We ran PET-OMat-S (machine-learned potential) on La3YBi3Sb [Amm2] and found that its bulk modulus is 49 GPa. When tetragonal AgBaNaSe<sub>4</sub>Sn [I-4, tetragonal] is calculated with PET-MAD-S 1.6 (machine-learned potential), the bulk modulus is 32 GPa. We ran PET-OMAD-S (machine-learned potential) on tetragonal Al<sub>2</sub>BaSn<sub>2</sub> [P4/nmm, tetragonal] and found that its bulk modulus is 46 GPa. When 9R perovskite BaO<sub>3</sub>Si is calculated with SevenNet-0 (machine-learned potential), the bulk modulus is 124 GPa.